DFT results

With DFT-r2SCAN, we obtain for Cu3 Ni1 (space group Pm-3m) a wavelength (dip in reflectance) of 650 nm and a reflectance (dip in reflectance) of 60 %.
Calculations on La6Mg23C (space group Fm-3m) with DFT-r2SCAN yield a wavelength (dip in reflectance) of 430 nm and a reflectance (dip in reflectance) of 63 %.
With DFT-r2SCAN, we obtain for C1 Mo2 Si2 Y1 (space group P4/mmm) a wavelength (dip in reflectance) of 440 nm and a reflectance (dip in reflectance) of 42 %.
Calculations on Ba2InGa2Sb4 (space group C2/m) with r2SCAN+rVV10 yield a wavelength (dip in reflectance) of 690 nm and a reflectance (dip in reflectance) of 44 %.
With DFT-r2SCAN, we obtain for Fe3Al2Ge (space group P63/mmc) a wavelength (dip in reflectance) of 650 nm and a reflectance (dip in reflectance) of 49 %.
Calculations on Cu2 Mg1 Zn3 (space group P6_3/mmc) with DFT-r2SCAN yield a wavelength (dip in reflectance) of 560 nm and a reflectance (dip in reflectance) of 68 %.
With DFT-r2SCAN, we obtain for Al2 La1 Pd4 Zr1 (space group P-6m2) a wavelength (dip in reflectance) of 660 nm and a reflectance (dip in reflectance) of 40 %.
Calculations on Ga2 Sc1 Th1 Zn2 (space group P-3m1) with DFT-r2SCAN yield a wavelength (dip in reflectance) of 430 nm and a reflectance (dip in reflectance) of 46 %.